Calculated properties

* Cl abstraction from adsorbed Al(CH3CH(CH2)CH3)3Cl, yielding Al(CH3CH(CH2)CH3)3* + Cl*, on the Al/Cu-terminated (001) face of η2-CuAl (axes b < c < a): RPBE//rev-vdW-DF2 E_a from the adsorbed reactant 0.58 eV
* O-precovered W(110) (θ_O = 0.5 ML, 2×1, threefold hollows) after F adsorption to a coverage of 21.2 nm⁻², A = 1.13 nm² per surface cell: RPBE//r2SCAN+rVV10 (remark: a rebuilt layer, which a real surface needn't reach; r2SCAN+rVV10 missed its lab check on level shifts) electron work function 6.19 eV, work function shift with respect to the unmodified surface 1.35 eV
* In-Ga-Zn oxide (amorphous, 3:2:1 metal atomic ratio), O atom (bonded to 2 In and 1 Zn; 3.61 Å from the defect) at interstitial H (charge +1; as a hydroxyl; nearest metals Zn at 2.4 Å, In at 2.5 Å, Zn at 2.5 Å, Ga at 2.6 Å and Zn at 2.7 Å): HSE06 on r2SCAN geometries (remark: such values missed their lab check; a learned potential made the glass; the sign means little, as η is near 1) ¹⁷O C_Q 4.56 MHz
* 3C-SiC (F-43m), molybdenum on the silicon site, 3C polytype, charge +1, spin 1/2, about D2d symmetry, nucleus: C with 4 Si at 1.87 to 1.89 Å, 4.77 Å from the atom with the most spin, mean of 8 alike: r2SCAN on HSE06 geometries net spin within the atom's Voronoi cell 0.003 electrons
* AlCl3I* → AlCl2I* + Cl* step on the (101) face of Al/Cu-terminated θ-CuAl2: optB88-vdW//rev-vdW-DF2 (remark: this method puts whole depositions too far uphill) energy change of the surface reaction, each species adsorbed on its own -0.49 eV
* O3 on monoclinic ZrO2(001) after fluorination to 7.5 bridging F per square nanometre, adsorbed as the whole molecule, 0.93 per square nanometre: r2SCAN+rVV10 shortest bond length between an O atom of the adsorbate and an Zr atom of the surface 2.45 Å, largest change in oxygen-oxygen bond length on adsorption 0.018 Å
* metal-ferroelectric-metal stack of (001)-oriented P4mm PbTiO3 and Ir(001) electrodes at zero bias, 16 cation-plane slab terminated by TiO2 at the bottom and PbO at the top, Ir electrodes (fcc) strained in-plane to the film, abrupt interfaces, single domain, P up (away from the bottom interface): r2SCAN+rVV10 (remark: the same calculation in HSE06 missed its lab check) electron Schottky barrier height with polarization pointing away from the interface 0.73 eV, conduction-band offset from the electrode Fermi level (P toward the interface) 1.00 eV, Φ_p (P pointing away from the interface) 1.33 eV, Schottky barrier for holes Φ_Bp (P toward the contact) 1.06 eV
* hexagonal BN, pair made of a nitrogen vacancy and beryllium on the boron site, at the measured lattice, charge +1, spin 1/2, about Cs symmetry, nucleus: B with 3 N at 1.42 to 1.45 Å, 2.53 Å from the atom with the most spin: r2SCAN on HSE06 geometries (remark: this charge is never the stable one) boron-11 quadrupole coupling constant (QCC) 3.71 MHz, net spin within the atom's Voronoi cell 0.007 electrons
* gaseous Zn(SiMe3), name: (trimethylsilyl)zinc: binary-encounter-Bethe (BEB) theory on G0W0 levels//ωB97X-D3(BJ) (remark: not checked against measurements) total electron ionization cross section at 8 eV 0.449 Å², total electron ionization cross section at 10 eV 1.03 Å², total electron ionization cross section at 12 eV 2.05 Å², total electron ionization cross section at 15 eV 4.00 Å², total electron ionization cross section at 20 eV 7.97 Å², total electron ionization cross section at 30 eV 13.1 Å²
* PtAl2 intermetallic (Fm-3m), fluorite phase, (111)[11-2] shear deformation with the remaining strain components free to relax: r2SCAN (remark: past the first instability in r2SCAN) strain energy at 35% shear strain 278.9 meV per atom
* GeSe2 in non-crystalline form, reaction Se-Se + HBr → Se-Br + H-Se of one molecule with one Se-Se bond, single bond picked as typical, 2.35 Å, attacked Se with Se/Ge neighbour counts 1/1, leaving Se with Se/Ge counts 1/1, angle 91° to the bond: r2SCAN+rVV10 (remark: this method missed its lab check on reaction energies; a learned potential made the glass; includes a lasting rearrangement of the glass) product-state energy with the free molecule plus empty glass as the zero of energy (negative = more stable) 0.18 eV
* amorphous Al2O3 on (-201) β-Ga2O3, Ga atom (bonded to 4 O at 1.81 to 1.95 Å; 2.4 Å from the defect's centre; 4.0 Å into the β-Ga2O3 from the interface) at interstitial H (charge +1; 4.0 Å into the β-Ga2O3 from the interface) in a stack: HSE06 ΔSCF (remark: atoms' shifts narrowly missed their lab check; one small model of the interface; the glass has partly ordered) core-level Ga 2p binding-energy shift relative to the mean line inside the β-Ga2O3 without the defect 0.67 eV